Compound; Symmetry; Case; Method; Remark; Isotropic ¹⁸³W hyperfine coupling a [MHz]
HfZrO₄; Pc; W–vacancy complex (W_Hf–V_O), polar orthorhombic phase, Hf and Zr in alternate (001) planes, charge -1, spin 1/2, on the O site with 1 Hf and 2 Zr at a mean 2.11 Å, about C1 symmetry, nucleus: W with 5 O at 2.02 to 2.28 Å and 1 Zr at 2.81 Å, part of the defect and with the most spin; DD-PBE0 on HSE06 geometries; "transition-metal guests' couplings missed their lab check; this charge is never the stable one; the ground state is unsure; much of the isotropic part may be the PAW potential's error; the PAW potential made test molecules' isotropic parts too large; the orbital term is left out, and may be large; the isotropic part lacks core polarization"; -142